According to r2SCAN+rVV10, Ba4Cs5Nb4O16 [#2] has a V/N of 23.9 Å³/atom.
According to PBEsol, the (10-11) face of niccolite (AsNi) (spin polarisation off) has a surface energy of 0.98 J/m^2.
According to r2SCAN+U, at the excited state's structure, SrHf(BO3)2 [R-3] has a depth of the Eu²⁺ 5d level below the conduction band minimum of 0.60 eV.
At the derived from a search for surface states (r2SCAN+rVV10) level, Zn2Al2Te5 [C2] (remark: may differ on a face or cut of like energy) shows a semilocal E_g(surface)/E_g(bulk) of 99 %.
According to r²SCAN, CdMg3S4 [#221] has a V/N of 18.4 Å³/atom.
At the r2SCAN+rVV10 level, the (201) face of Ga6KPt [#123] shows a work function Φ of 3.57 eV.
According to HSE06, BrCd2PSe2Zn2 [#7] has a calculated energy gap of 2.15 eV.
At the r2SCAN+rVV10, against HSE06's band edges level, S on Cl's site in (NH4)3CsSn4Cl12 [P1] shows a dopant acceptor ionization energy E_A − E_V of 0.85 eV and an ionization energy of the deepest defect level, measured from the nearer band edge of 0.85 eV.
At the r2SCAN+rVV10 level, the (110) surface of ThPa3C4 [P4/mmm] shows a surface energy of 1.36 J/m^2.
According to r2SCAN+rVV10, BSe [R3m] has a bulk modulus B of 52 GPa.
At the r2SCAN+rVV10 level, Tl2In2SiS6 [I4/mcm] shows a mass per unit volume of 5.01 g/cm³ and an energy of cohesion of 3.71 eV atom⁻¹.
At the r2SCAN+rVV10 level, AlInPd4 [#26] shows a net magnetization of 0.00 Bohr magnetons per atom.
According to r²SCAN, the (001) face of IrMg2 [#139] has a work function Φ of 3.15 eV.
According to r²SCAN, ScCoC [P42/mmc] has a net magnetization of 0.00 Bohr magnetons per atom.
At the r2SCAN+rVV10 level, Na2Se4ZnZr [#8] shows a rigidity modulus of 11 GPa and a modulus of elasticity of 30 GPa.
According to r²SCAN, C3Re4W [#194] has a bulk modulus B of 416 GPa.